We ran PBE on hexagonal ZrCaTe₃ (No. 194) (remark: doubtful) and found that its density of states within about 0.2 eV of the Fermi level is 0.459 states/eV per atom.